Computed values

crystal & space group & case & functional & remark & result \\
\hline
tetragonal Ca$_2$CoC (calcium cobalt carbide) & I$\bar{4}$2d, No. 122 & Ti on the Ca site, 1 in 12 & DFT (r2SCAN) & - & ΔE$_{sub}$ 0.50 eV \\
tetragonal intermetallic Ba$_3$Ru$_4$Ga$_4$ & I$\bar{4}$2m, No. 121 & neutral native Ga interstitial, 33-atom cell, from the pure elements & DFT (r2SCAN) & doubtful & ΔE$_f$ 1.30 eV \\
tetragonal Ca$_2$Pt$_7$GaP$_3$ (calcium platinum gallium phosphide) & I$\bar{4}$m2, No. 119 & neutral Pt monovacancy (site 3 of 4), 26-atom cell, from the pure elements & r2SCAN+D3(BJ)-ATM+SOC & doubtful: it includes the strain energy of another functional's geometry & ΔE$_f$ 1.18 eV \\
Co2FeAl & Fm-3m & Ge substituting for Al, 1 in 8 & DFT (r2SCAN) & - & M$_{tot}$ per cell 41.03 Bohr magnetons; highest spin magnetic moment among all atomic sites 2.977 Bohr magnetons \\
trigonal Hf$_4$Sb$_2$AsP & P$\bar{3}$m1, No. 164 & neutral native As interstitial, 32-atom cell & HISS & - & electronic DOS in a window of about ±0.4 eV centered on the Fermi energy 0.269 states/eV per atom \\
cubic intermetallic La$_2$IrPd & Fm$\bar{3}$m, No. 225 & - & hybrid DFT (HSE06) & - & electronic DOS in a window of about ±0.4 eV centered on the Fermi energy 0.488 states/eV per atom \\
hexagonal Ti$_4$N$_2$PSb & P$\bar{6}$m2, No. 187 & Se on the P site, 1 in 4 & DFT-PBEsol & - & ΔE$_{sub}$ 0.01 eV \\
BaAu2VSe4 & I222 & - & BEEF-vdW & doubtful: it includes the strain energy of another functional's geometry & ΔH$_f$ -0.76 eV per atom \\
tetragonal Mg$_2$AgInSe$_4$ (magnesium silver indium selenide) & I$\bar{4}$2m, No. 121 & - & DFT-PBEsol & - & bulk elastic modulus 50 GPa \\
rhombohedral intermetallic BaPtAl$_2$ & R3m, No. 160 & (11$\bar{2}$0) slab, 6.5 Å film & DFT (r2SCAN) & - & surface energy 0.89 J/m² \\
orthorhombic ordered AlAs$_{0.2}$Sb$_{0.8}$ & Imm2, No. 44 & (100) slab, 6.4 Å film & HSE12s+SOC & - & E$_{vac}$ − E$_{CBM}$ 4.87 eV \\
tetragonal Bi$_2$O$_2$Se & I4/mmm, No. 139 & As on the Bi site, 1 in 18 & HISS & - & computed maximum bandgap in the neighbourhood of the Fermi energy 1.822 eV; computed ε(lowest unoccupied) − ε(highest occupied) 1.822 eV \\
monoclinic ordered Ge$_{0.625}$Si$_{0.375}$ & Pm, No. 6 & - & DFT (r2SCAN) & - & unit cell dimension a 6.488 Å; length of lattice vector b 3.926 Å; lattice constant c 6.798 Å \\
MgVRu2 & P4/mmm & (110) surface, 8.4 Å film & hybrid DFT (HSE06) & - & electronic DOS in a window of about ±0.2 eV centered on the Fermi energy 0.493 states/eV per atom \\
intermetallic Ta$_6$Mo & - & (10$\bar{1}$1) slab, about 8 Å thick ({653} on the underlying cubic axes) & DFT-PBEsol & - & work function 4.01 eV \\
trigonal intermetallic FeCo$_8$Ni$_3$ & P$\bar{3}$1m, No. 162 & (10$\bar{1}$0) slab, 3.7 Å film & optB88-vdW & - & electronic DOS in a window of about ±0.2 eV centered on the Fermi energy 1.474 states/eV per atom; spin polarisation of the electronic states near the Fermi level -73.93 %; highest spin magnetic moment among all atomic sites 2.525 Bohr magnetons \\